DFT results

crystal, space group, theory, result
K₃U₂ZrO₉, "P3m1, #156", r²SCAN+U, NN U–O separation 2.07 Å; NN Zr–O separation 2.07 Å; NN K–O separation 2.96 Å
RbYbBr3, Pnma, r²SCAN+rVV10, NN Yb–Br separation 2.85 Å; NN Rb–Br separation 3.42 Å
CuMnCr₄S₈, "F-43m, #216", r2SCAN, NN Cu–S separation 2.29 Å; NN Mn–S separation 2.34 Å; NN Cr–S separation 2.40 Å
Ba₂CrN₃, "P-1, #2", r2SCAN, NN Cr–N separation 1.70 Å; NN Ba–N separation 2.77 Å
SrMgP₂O₇, "P2₁/c, #14", r2SCAN, NN P–O separation 1.51 Å; NN Mg–O separation 1.98 Å; NN Sr–O separation 2.52 Å
Cu₂HgO₄, "I4₁/a, #88", r2SCAN, NN Cu–O separation 1.83 Å; NN Hg–O separation 2.41 Å
Mn₂TiO₆, "P-31m, #162", r²SCAN+U, NN Mn–O separation 1.89 Å; NN Ti–O separation 1.98 Å
Na₃Ca₂TaO₆, "Fddd, #70", r2SCAN, NN Ta–O separation 2.01 Å; NN Ca–O separation 2.31 Å; NN Na–O separation 2.36 Å
RbCd(CO3)F, P-6m2, r2SCAN, NN C–O separation 1.28 Å; NN Cd–F separation 2.28 Å; NN Rb–O separation 2.82 Å
popovite (Cu₅O₂(AsO₄)₂), -, r2SCAN, NN As–O separation 1.68 Å; NN Cu–O separation 1.88 Å
Ag₂S₂O₇, "P-1, #2", r2SCAN, NN S–O separation 1.44 Å; NN Ag–O separation 2.44 Å
Na₃ScCl₆, "P2₁/c, #14", r2SCAN, NN Sc–Cl separation 2.48 Å; NN Na–Cl separation 2.72 Å
Ba₃Nb₂VO₉, "P-3m1, #164", r²SCAN+U, NN Nb–O separation 1.94 Å; NN V–O separation 2.11 Å; NN Ba–O separation 2.88 Å
Sr₂TiO₃F₂, "P4/nmm, #129", r2SCAN, NN Ti–O separation 1.75 Å; NN Sr–F separation 2.42 Å; NN Sr–O separation 2.47 Å
B1 InP, -, r2SCAN, NN In–P separation 2.75 Å
HfSnF₆, "Fm-3m, #225", r2SCAN, NN Hf–F separation 2.00 Å; NN Sn–F separation 2.40 Å
CuMg(SO₄)₂, "P2₁/c, #14", r2SCAN, NN S–O separation 1.46 Å; NN Cu–O separation 1.91 Å; NN Mg–O separation 2.01 Å
Sr₃CaTe₄, "Cmmm, #65", r²SCAN+rVV10, NN Ca–Te separation 3.24 Å; NN Sr–Te separation 3.30 Å
spiroffite (Mn₂Te₃O₈), -, r²SCAN+U, NN Te–O separation 1.87 Å; NN Mn–O separation 2.09 Å
TlCaCo2Cl8, P-1, r²SCAN+U+rVV10, NN Co–Cl separation 2.20 Å; NN Ca–Cl separation 2.72 Å; NN Tl–Cl separation 3.42 Å
Ag₃Zn₄F₁₂, "Im-3, #204", r2SCAN, NN Zn–F separation 2.03 Å; NN Ag–F separation 2.30 Å
Sm(SeO3)Cl, Pnma, r2SCAN, NN Se–O separation 1.67 Å; NN Sm–O separation 2.27 Å; NN Sm–Cl separation 2.79 Å
hexagonal BaTiO₃, -, r2SCAN, NN Ti–O separation 1.95 Å; NN Ba–O separation 2.81 Å
KZn₂(BO₃)Br₂, "R32, #155", r2SCAN, NN B–O separation 1.37 Å; NN Zn–O separation 1.95 Å; NN Zn–Br separation 2.40 Å; NN K–Br separation 3.29 Å